{"formula": "glassy As2Se3", "case": "reaction Se-Se + H2O → Se-OH + H-Se of one molecule with one Se-Se bond, at one 2.46 Å bond picked for a low transition state, with the attacked Se bonded to 1 As and 1 Se, and the leaving Se to 1 As and 1 Se at an angle of 80° to the bond", "xc": "r²SCAN+rVV10", "remark": "this method missed its lab check on reaction energies; a learned potential made the glass", "E(product) − E(empty glass) − E(free molecule) [eV]": 1.02}
{"formula": "ferroelectric t-PbTiO3(001) (P4mm) between (001)-oriented rhodium plates with no voltage across them", "case": "16 cation planes thick, ending in TiO2 below and PbO above, fcc Rh strained to fit the film, abrupt single-domain model, polarized toward the top interface, at the interface that the polarization points away from", "xc": "r²SCAN+rVV10", "remark": "not checked against measurements", "2D density of O(film)···Rh(electrode) close contacts [per nm²]": 13.3, "shortest O(film)–Rh(electrode) distance [Å]": 2.01, "mean contact distance d(O_film–Rh_electrode) [Å]": 2.01, "2D density of Ti(film)···Rh(electrode) close contacts [per nm²]": 26.6, "shortest Ti(film)–Rh(electrode) distance [Å]": 3.03, "mean contact distance d(Ti_film–Rh_electrode) [Å]": 3.03}
{"formula": "α-cristobalite SiO2(101) with 4.9 single silanols per nm²", "case": "band of the O-H stretch of hydrogen-bonded OH2 bonded to Y (one mode per cell) at the reacting site before the step Y-O-H* + HfCl4 → Y-O-HfCl3* + HCl (earlier: YCp3 binds at O-H and loses Cp as CpH, then H2O replaces the grafted group's Cp with OH, releasing CpH (twice)), 1.6 nm² cell", "xc": "DFT (PBEsol)", "remark": "not checked against measurements; one OH had gained or lost an atom beforehand, which the equation doesn't show", "per-cell infrared absorption intensity for light polarized normal to the surface [km/mol]": 160}
{"formula": "rhombohedral Bi2Se3", "sg": "R-3m", "case": "interstitial F", "xc": "DD-RSH-CAM", "closest fluorine–bismuth distance, charge state +1 [Å]": 2.22, "closest fluorine–bismuth distance, charge state -1 [Å]": 2.27}
{"formula": "diamond cubic Si", "sg": "Fd-3m", "case": "Au on Si's site next to Ga on Si's site, net spin 2 μB at charge 0 and 1 μB at charge -1", "xc": "HISS", "remark": "the spin is unsure; from an extrapolated curve; such barriers missed their lab check, and real ones can be far lower", "classical electron capture barrier at charge 0 from the configuration coordinate diagram [eV]": 0.30, "ΔE_b for hole capture, q = -1 (classical, from potential energy curves along the configuration coordinate) [eV]": 0.79}
{"formula": "HfO2", "sg": "Pca21", "case": "Mg on Hf's site next to Si on Hf's site, charge -1, spin 1/2, about C1 symmetry", "xc": "hybrid DFT (HSE06)", "remark": "this charge is never the stable one; the electron may be partly the host's own", "net unpaired spin on all hafnium atoms combined [electrons]": -0.01, "net unpaired spin on all magnesium atoms combined [electrons]": 0.00, "net unpaired spin on all oxygen atoms combined [electrons]": 1.02, "net unpaired spin on all silicon atoms combined [electrons]": -0.01}
{"formula": "Ge at the Σ7 (321)[-111] symmetric tilt grain boundary in bcc Mo", "case": "substituting for Mo 1.8 Å from the boundary plane, one solute atom per 0.93 nm²", "xc": "DFT (r2SCAN)", "remark": "this method missed its lab check", "impurity segregation energy with respect to the substitutional position in bulk Mo (negative = attractive) [eV]": -0.87}
{"formula": "cubic yttria", "case": "Si-on-Y substitution (Si_{Y}), charge 0, spin 1/2, on the Y site with 6 O at a mean 2.28 Å, about C1 symmetry, nucleus: Si with 4 O at 1.66 to 1.69 Å, part of the defect, 3.77 Å from the atom with the most spin", "xc": "hybrid DFT (HSE06)", "remark": "this charge is never the stable one; the isotropic part lacks core polarization", "isotropic ²⁹Si hyperfine parameter A_iso [MHz]": -23.8, "²⁹Si anisotropic hyperfine parameter b (with A∥ = a + 2b) [MHz]": -0.77}